Calculated properties

Rb2MnCl5 in P4/mmm, #123, element: Mn | PBEsol+U+V (U and V by linear response) | Eg (PBEsol+U+V) 0.88 eV